Simulation summary

formula  symmetry  functional  result
Al2GeS  I-42d  r2SCAN meta-GGA  mass density 3.01 g/cc; energy above the convex hull of competing phases 41 meV per atom; cohesive energy (E_coh) 4.01 eV atom⁻¹
HgTi11B24  R-3m, No. 166  r2SCAN meta-GGA  mass density 5.19 g/cc; energy above the convex hull of competing phases 149 meV per atom; cohesive energy (E_coh) 6.44 eV atom⁻¹; total density of states (TDOS) at EF 0.11 per eV per atom
ZnCu2SiSe2S2  C2, No. 5  r2SCAN meta-GGA  mass density 4.72 g/cc; energy above the convex hull of competing phases 9 meV per atom; cohesive energy (E_coh) 3.69 eV atom⁻¹
ScMn2B2  I4/mmm  r2SCAN meta-GGA  mass density 5.32 g/cc; energy above the convex hull of competing phases 55 meV per atom; cohesive energy (E_coh) 5.05 eV atom⁻¹; total density of states (TDOS) at EF 0.39 per eV per atom
Fe8MnZr3  R3m, No. 160  r2SCAN meta-GGA  mass density 7.48 g/cc; energy above the convex hull of competing phases -20 meV per atom; cohesive energy (E_coh) 4.98 eV atom⁻¹; total density of states (TDOS) at EF 0.40 per eV per atom
Ga2In6PtO8  Fm-3m, No. 225  r2SCAN meta-GGA  mass density 7.58 g/cc; energy above the convex hull of competing phases -36 meV per atom; cohesive energy (E_coh) 4.52 eV atom⁻¹
Al4Tm3  Immm, No. 71  r2SCAN meta-GGA  mass density 6.70 g/cc; energy above the convex hull of competing phases 38 meV per atom; total density of states (TDOS) at EF 0.46 per eV per atom
La2Si3  P-1, No. 2  r2SCAN meta-GGA  mass density 4.98 g/cc; energy above the convex hull of competing phases 58 meV per atom; cohesive energy (E_coh) 5.08 eV atom⁻¹; total density of states (TDOS) at EF 0.46 per eV per atom
Ag32CrSc31  Im-3m, No. 229  DFT (PBEsol)  mass density 6.60 g/cc; energy above the convex hull of competing phases 26 meV per atom; total density of states (TDOS) at EF 0.76 per eV per atom